DFT results

Cl solute at the Σ13 (510)/[001] symmetrical tilt grain boundary of fcc Cu, solute replacing Cu at 1.6 Å from the GB plane, coverage of 1 atom per 0.98 nm² by r2SCAN meta-GGA (remark: this method missed its lab check) => segregation energy relative to a substitutional site in bulk Cu (negative = favorable segregation) -1.07 eV